DFT results

- (110) monoclinic AgSrO$_{2}$ surface (space group C2/m), 14.3 Å slab: GGA-PBEsol calculated E$_{gap}$ 0.00 eV
- rhombohedral SnAl$_{2}$Br$_{6}$ (space group R3): Hartree-Fock (remark: doubtful: the step to a band edge, which was taken from another method's bands, may not hold here) calculated E$_{gap}$ 8.77 eV
- Cs2PdSb2 (space group Cmcm), (010) surface, 7.5 Å film: LAK calculated E$_{gap}$ 1.07 eV
- (001) orthorhombic Co$_{3}$Ru$_{2}$ surface (space group Immm), 12.6 Å slab: HSE calculated E$_{gap}$ 0.00 eV